Simulation summary

Q: What does DFT (PBEsol) give for CaAuP [P63/mmc, hexagonal]?
A: The min. optical phonon freq. at Γ (imag. as negative) is 58.85 1/cm.

Task: estimate the PET-OMAD-S (machine-learned potential) result for KLiHgSe2 [I-4m2].
Answer: min. optical phonon freq. at Γ (imag. as negative) 55.11 1/cm